First-principles data

SrCaI4 (Cmmm, no. 65) by HSE06+BSE -> n at 589 nm including e–h interaction 2.101